bilayer of GaSe-type GaInS2 (S-Ga-In-S from the bottom) on PtSe2 sliding from AbC AbbA to AbC BccB stacking, bottom-up stacking notation, uppercase anions, strained into a commensurate 1×1 cell
functional: r²SCAN+rVV10
remark: not checked against measurements
lattice parameter: 3.698 angstrom
PtSe2 layer biaxial strain: 0.30 %
biaxial strain of the GaSe-type GaInS2 (S-Ga-In-S from the bottom) layer: -0.31 %
magnitude of the electrostatic potential step across a lone GaSe-type GaInS2 layer on this lattice: 0.418 V
change in the electrostatic potential step (top vacuum minus bottom vacuum): -82.6 mV
switchable 2D polarization (half the absolute change in out-of-plane dipole moment per unit area): 0.366 pC/m

6-layer WS2 stacked as AbA BcB CaC AbA BcB AbA (anion sites upper case, cation sites lower case), sites labeled bottom to top, uppercase for anions and lowercase for cations
functional: DFT (LDA)
remark: not checked against measurements
lattice parameter fixed to that of the isolated monolayer: 3.131 angstrom
dipole potential step (upper vacuum relative to lower vacuum): -236.3 mV
OOP 2D polarization (positive when pointing up): -2.092 pC/m

bilayer of GaSe-type Ga2SSe (S-Ga-Ga-Se from the bottom) on GaS sliding from AbbA BaaB to AbbA CbbC stacking, bottom-up stacking notation, uppercase anions, strained into a commensurate 1×1 cell
functional: optB86b-vdW
remark: not checked against measurements
lattice parameter: 3.636 angstrom
change in the electrostatic potential step (top vacuum minus bottom vacuum): -2.1 mV
switchable 2D polarization (half the absolute change in out-of-plane dipole moment per unit area): 0.009 pC/m

bilayer of GaSe-type Ga2SSe (Se-Ga-Ga-S from the bottom) on GaSe sliding from AbbA BaaB to AbbA CbbC stacking, bottom-up stacking notation, uppercase anions, strained into a commensurate 1×1 cell
functional: rev-vdW-DF2
remark: not checked against measurements
lattice parameter: 3.736 angstrom
change in the electrostatic potential step (top vacuum minus bottom vacuum): 1.2 mV
switchable 2D polarization (half the absolute change in out-of-plane dipole moment per unit area): 0.006 pC/m

parallel bilayer of CdI2-type ZnCl2 sliding from AbC AbC to AbC BcA stacking, sites labeled bottom to top, uppercase for anions and lowercase for cations
functional: optB86b-vdW
remark: not checked against measurements
lattice parameter fixed to that of the isolated monolayer: 3.540 angstrom
maximum restoring shear stress for interlayer sliding away from AbC AbC stacking: 231 MPa

a 6-layer stack of BN in Ab Bc Ca Bc Ca Ab stacking, sites lettered from the bottom, anions in capitals
functional: rev-vdW-DF2
remark: not checked against measurements
lattice parameter fixed to that of the isolated monolayer: 2.509 angstrom
dipole potential step (upper vacuum relative to lower vacuum): 416.1 mV
OOP 2D polarization (positive when pointing up): 3.684 pC/m

AP-stacked bilayer MgI2 along the sliding path from AbC AcB to AbC BaC, sites labeled bottom to top, uppercase for anions and lowercase for cations
functional: r²SCAN+rVV10
lattice parameter fixed to that of the isolated monolayer: 4.153 angstrom

parallel bilayer of CdI2-type CaBr2 sliding from AbC AbC to AbC BcA stacking, sites labeled bottom to top, uppercase for anions and lowercase for cations
functional: DFT (LDA)
remark: not checked against measurements
lattice parameter fixed to that of the isolated monolayer: 4.115 angstrom
interlayer sliding barrier out of the AbC BcA stacking: 15.15 meV per unit cell
sliding barrier per area (out of AbC BcA stacking): 1.033 meV/Å²
sliding barrier out of AbC AbC stacking: 13.90 meV per unit cell
peak interlayer shear stress (out of AbC BcA stacking): 222 MPa

bilayer of α-In2Se3-type Al2Se3 (fourfold side down) on α-In2Se3-type Al2Se3 (fourfold side up) sliding from AcBbA BaAcB to AcBbA CbBaC stacking, sites labeled bottom to top, uppercase for anions and lowercase for cations
functional: optB86b-vdW
remark: not checked against measurements
lattice parameter fixed to that of the isolated monolayer: 3.761 angstrom

a 5-layer stack of H-MoTe2 in AbA BcB CaC BcB CaC stacking, sites lettered from the bottom, anions in capitals
functional: optB86b-vdW
remark: not checked against measurements
lattice parameter fixed to that of the isolated monolayer: 3.518 angstrom
dipole potential step (upper vacuum relative to lower vacuum): -114.2 mV
OOP 2D polarization (positive when pointing up): -1.011 pC/m

a bilayer of WSSe (Se-W-S from the bottom) on WSSe (S-W-Se from the bottom) sliding from AbA BcB to AbA CaC stacking, under a vertical pressure of 2 GPa, sites lettered from the bottom, anions in capitals
functional: r²SCAN+rVV10
remark: not checked against measurements
lattice parameter fixed to that of the isolated monolayer: 3.237 angstrom
absolute electrostatic potential step across an isolated WSSe layer on this lattice: 0.716 V
change in the electrostatic potential step (top vacuum minus bottom vacuum): 115.2 mV
switchable 2D polarization (half the absolute change in out-of-plane dipole moment per unit area): 0.510 pC/m
interlayer slip barrier: 23.42 meV per unit cell
areal sliding energy barrier: 2.581 meV/Å^2

antiparallel bilayer of H-WTe2 on HfS2 sliding from AbC AcA to AbC BaB stacking, bottom-up stacking notation, uppercase anions, strained into a commensurate 1×1 cell
functional: optB86b-vdW
remark: not checked against measurements
lattice parameter: 3.567 angstrom

bilayer of WSiGeN4 (N-Ge-N-W-N-Si-N from the bottom) on MoSi2N4 sliding from AbBcBbA BaAcAaB to AbBcBbA CbBaBbC stacking, bottom-up stacking notation, uppercase anions, strained into a commensurate 1×1 cell
functional: rev-vdW-DF2
remark: not checked against measurements
lattice parameter: 2.930 angstrom
change in the electrostatic potential step (top vacuum minus bottom vacuum): -84.8 mV
switchable 2D polarization (half the absolute change in out-of-plane dipole moment per unit area): 0.376 pC/m
peak interlayer shear stress (out of AbBcBbA BaAcAaB stacking): 1009 MPa